Calculated properties

formula & case & method & remark & E$_{act}$ (adsorbed reactants → TS) [eV] & E(TS) − E(separated reactants) [eV] & activation barrier for the reverse reaction, starting from the adsorbed products [eV] & overall ΔE‡ including the desorption step (greatest rise from any state to any that follows it) [eV] \\
\hline
non-crystalline SiO$_{2}$ bearing 4.1 surface OH groups per nm² & reaction (O)2BCl* + H2O → (O)2B(OH)* + HCl (co-reactant's ligand exchange; following O-H* + BCl3 → O-BCl2* + HCl and then O-H* + O-BCl2* → (O)2BCl* + HCl; the grafted B is bonded to two O of the surface), 1.45 nm² surface cell & r2SCAN+rVV10 & this method missed its lab check on barriers; one patch of a glass that a learned potential made & 0.39 & -0.14 & 0.65 & 0.39 \\